Na4Pt4CdSn (C2) by r2SCAN → ρ 8.32 g/cm3, E_coh 3.47 eV per atom, D(EF) 0.35 per eV per atom
cubic Rb2NaTlF6 (rubidium sodium thallium fluoride) (Fm-3m) by r²SCAN+rVV10 → formation energy per atom -2.72 eV per atom
LiCaYF6 (P3) by r2SCAN → calculated energy gap 9.02 eV
monoclinic MoReCl7 (molybdenum rhenium chloride) (P21/c) by r²SCAN+U+rVV10 → mean atomic volume 23.9 A^3/atom
tetragonal KCuMnS2 (potassium copper manganese sulfide) (I-4m2) by r2SCAN → maximum on-site magnetic moment 3.95 Bohr magnetons, saturation magnetisation μ_0M_s 0.00 T, E(lowest non-FM order) − E(FM) -163 meV per magnetic atom
orthorhombic RbCeAuSe3 (rubidium cerium gold selenide) (Cmcm) by r²SCAN+rVV10 → mean atomic volume 28.2 A^3/atom
rhombohedral Cu2Mg2Se2S (R3m) by HSEsol → mean atomic volume 18.9 A^3/atom
tetragonal ThU2Sb2N3 (P4/nmm) by r2SCAN → mean atomic volume 20.7 A^3/atom
tetragonal RbFe2OF5 (I41md) by r²SCAN+U → mean atomic volume 15.2 A^3/atom
tetragonal TaWMoN (tantalum tungsten molybdenum nitride) (P4/nmm) by PBE → formation energy per atom -0.57 eV per atom
MoO3 (P1) by r²SCAN+rVV10 → formation energy per atom -2.06 eV per atom [experiment: MoO3 (orthorhombic MoO3 type, Pnma): formation enthalpy = -180.3 kcal/mol (298 K)]
hexagonal BaBe3O4 (barium beryllium oxide) (P-62c) by HSE06 → calculated lowest direct bandgap 5.97 eV